r2SCAN on r2SCAN+rVV10 geometries run on clean Ir(111), C atom (in C2H6In; bonded to 3 H and In; one of 2 alike) of the adsorbed product of the step InMe3 → InMe2* + Me*, areal coverage of 0.98 per square nanometer (remark: the product may have lower forms) finished: ground-state q_Bader(C) = -0.42 e, net Bader charge of the core-ionized carbon atom, core-hole charge included = -1.21 e, increase in the adsorbate's Bader electron population with the core hole (an overestimate of the charge transfer) = 0.55
r2SCAN molecular dynamics run on pristine Mo(110) after an uptake of 4.8 H atoms nm⁻², recoil ejection of Mo from the surface, kick along the outward normal to the Mo atom, which has 10 Mo-Mo and 2 Mo-H bonds to the surface and lies 1.10 Å below the highest atom, 0.84 nm² cell at 0 K, one trajectory after a recoil of 8.122 eV finished: outward normal displacement of Mo at t = 139.39 fs = 3.51 angstrom, outward normal displacement of Mo at t = 181.19 fs = 4.01 angstrom